hydroxylated monoclinic HfO2(-111) surface (2.3 terminal OH/nm², 2.3 bridging OH/nm²), Hf atom (in C3H8HfN; bonded to N, and to 3 O of the surface) of the adsorbed product of the step O-H* + (O)2Hf(NEtMe)2* → (O)3Hf(NEtMe)* + HNEtMe (earlier: Hf(NEtMe)4 binds at O-H and loses NEtMe as HNEtMe, then the grafted group loses NEtMe as HNEtMe to another O-H), coverage 0.76 per nm² | r2SCAN+rVV10 (remark: the product may have lower forms) | Hf-N bond distance: 2.04 Å | distance from Hf to the nearest surface O atom: 1.89 Å | largest Hf(adsorbate)–O(surface) bond distance: 2.04 Å | Δz above the uppermost heavy atom of the adsorbate-free surface: 0.5 Å